Q: What does transition-state theory on optB88-vdW//r²SCAN+rVV10 give for the reaction O-H* + HfCl4 → O-HfCl3* + HCl at a full inhibitor layer of bis(dimethylamino)dimethylsilane (bound by SiMe2(NMe2)2 + H* → SiC4H12N* + C2H7N; 2.0 per nm²) on β-Si3N4(0001) with surface group densities of 6.0 nm⁻² (OH) and 6.0 nm⁻² (NH) (1.50 nm² slab cell, gas phase at 10 Pa) (remark: not checked against measurements; the slab has a lower form; with estimated vibrations)?
A: The E_a(from adsorbed state, 250 °C) in the Arrhenius rate law is 1.44 eV, the log10 of the forward rate constant from the adsorbed state (s⁻¹) at 250 °C is -0.8, the log k_b (base 10, backward reaction, s⁻¹) at 250 °C is 10.4 and the decadic logarithm of the reaction probability per incident molecule at 250 °C is -10.7.

Task: estimate the transition-state theory on rev-vdW-DF2//r²SCAN+rVV10 result for the reaction Ru(tmm)(CO)3 → Ru(tmm)(CO)2* + CO* (Ru(tmm)(CO)3 = tricarbonyl(trimethylenemethane)ruthenium) at a full inhibitor layer of butanal (bound by butanal → C4H7O* + ½ H2; 4.0 per nm²) on bare W(110) (1.48 nm² cell, gas at 10 Pa) (remark: not checked against measurements; the inhibitors move aside, over an unknown barrier; with estimated vibrations).
Answer: E_a(from adsorbed state, 250 °C) in the Arrhenius rate law 1.24 eV, log10 of the forward rate constant from the adsorbed state (s⁻¹) at 250 °C -1.6, log k_b (base 10, backward reaction, s⁻¹) at 250 °C 3.3 and log10 of the forward turnover frequency in s⁻¹ at 250 °C, neglecting the reverse reaction -12.9

Q: What does transition-state theory on optB88-vdW//r²SCAN+rVV10 give for the reaction O-H* + Hf(NEtMe)4 → O-Hf(NEtMe)3* + HNEtMe (Hf(NEtMe)4 = tetrakis(ethylmethylamido)hafnium) at a full inhibitor layer of (dimethylamino)trimethylsilane (bound by SiMe3(NMe2) + H* → SiC3H9* + C2H7N; 2.5 per nm²) on amorphous HfO2 with 6.7 OH per nm² (1.19 nm² cell, gas at 10 Pa) (remark: not checked against measurements; a surface atom is drawn up, over an unknown barrier; from a constrained structure, not a true saddle; one patch of a glass that a learned potential made; the top may be a constrained point on the way into the layer; with estimated vibrations)?
A: The E_a(from adsorbed state, 250 °C) in the Arrhenius rate law is 1.47 eV, the log10 of the forward rate constant from the adsorbed state (s⁻¹) at 250 °C is -4.8, the log k_b (base 10, backward reaction, s⁻¹) at 250 °C is 3.1 and the decadic logarithm of the reaction probability per incident molecule at 250 °C is -13.7.

Q: What does transition-state theory on optB88-vdW//r²SCAN+rVV10 give for the reaction O-H* + Ru(dmbd)(CO)3 → O-Ru(CO)3(dmbd·H)* (Ru(dmbd)(CO)3 = tricarbonyl(2,3-dimethylbutadiene)ruthenium) at a full inhibitor layer of acetic acid (bound by AcOH + OH* → C2H3O2* + H2O; 3.4 per nm²), less one molecule per cell, on amorphous SiO2 with 4.1 OH per nm² (1.45 nm² cell, gas at 10 Pa) (remark: not checked against measurements; one patch of a glass that a learned potential made; the slab has a lower form; with estimated vibrations)?
A: The E_a(from adsorbed state, 250 °C) in the Arrhenius rate law is 1.23 eV, the log10 of the forward rate constant from the adsorbed state (s⁻¹) at 250 °C is 0.9, the log k_b (base 10, backward reaction, s⁻¹) at 250 °C is 2.9 and the log10 of the forward turnover frequency in s⁻¹ at 250 °C, neglecting the reverse reaction is -5.2.

Task: estimate the transition-state theory on rev-vdW-DF2//r²SCAN+rVV10 result for the reaction Ru(EtCp)2 → C14H17Ru* + H* (by C-H scission; Ru(EtCp)2 = bis(ethylcyclopentadienyl)ruthenium) at a full inhibitor layer of diethyl disulfide (bound by Et2S2 → 2 C2H5S*; 2.5 per nm²) on bare Ru(0001) (1.57 nm² cell, gas at 10 Pa) (remark: not checked against measurements; an unconfirmed saddle; the inhibitors move aside, over an unknown barrier; with estimated vibrations).
Answer: E_a(from adsorbed state, 250 °C) in the Arrhenius rate law 0.62 eV, log10 of the forward rate constant from the adsorbed state (s⁻¹) at 250 °C 6.9, log k_b (base 10, backward reaction, s⁻¹) at 250 °C 10.0 and decadic logarithm of the reaction probability per incident molecule at 250 °C -7.7

Q: What does transition-state theory on rev-vdW-DF2//r²SCAN+rVV10 give for the reaction MoCl5 → MoCl4* + Cl* at a full inhibitor layer of acetic acid (bound by AcOH → C2H3O2* + ½ H2; 6.7 per nm²) on bare Cu(111) slab (1.48 nm² slab cell, gas phase at 10 Pa) (remark: not checked against measurements; the adsorbed precursor is ionized, so this holds only at about one per cell; the inhibitors move aside, over an unknown barrier; with estimated vibrations)?
A: The E_a(from adsorbed state, 400 °C) in the Arrhenius rate law is 1.44 eV, the log10 of the forward rate constant from the adsorbed state (s⁻¹) at 400 °C is 1.6 and the log10 of the forward turnover frequency in s⁻¹ at 400 °C, neglecting the reverse reaction is -4.9.

Task: estimate the transition-state theory on optB88-vdW//r²SCAN+rVV10 result for the reaction [C4H10O3P]* + Mo(PhEt)2 → [C4H10O3P]Mo(PhEt)* + PhEt (Mo(PhEt)2 = bis(ethylbenzene)molybdenum) at a full inhibitor layer of butylphosphonic acid (bound by BuPO3H2 → PC4H10O3* + ½ H2; 5.9 per nm²) on bare Mo(110) slab (1.54 nm² slab cell, gas phase at 10 Pa) (remark: not checked against measurements; a structure isn't fully relaxed; from a constrained structure, not a true saddle; with estimated vibrations).
Answer: E_a(from adsorbed state, 250 °C) in the Arrhenius rate law 7.07 eV, log10 of the forward rate constant from the adsorbed state (s⁻¹) at 250 °C -55.7 and decadic logarithm of the reaction probability per incident molecule at 250 °C -68.5

Q: What does transition-state theory on rev-vdW-DF2//r²SCAN+rVV10 give for the reaction O-H* + HfCl4 → O-HfCl3* + HCl at a full inhibitor layer of (dimethylamino)trimethylsilane (bound by SiMe3(NMe2) + H* → SiC3H9* + C2H7N; 2.7 per nm²) on a-Al2O3 with a surface OH coverage of 7.2 per nm² (1.11 nm² slab cell, gas phase at 10 Pa) (remark: not checked against measurements; one patch of a glass that a learned potential made; the slab has a lower form; with estimated vibrations)?
A: The E_a(from adsorbed state, 250 °C) in the Arrhenius rate law is 0.67 eV, the log10 of the forward rate constant from the adsorbed state (s⁻¹) at 250 °C is 6.7, the log k_b (base 10, backward reaction, s⁻¹) at 250 °C is 10.3 and the decadic logarithm of the reaction probability per incident molecule at 250 °C is -7.1.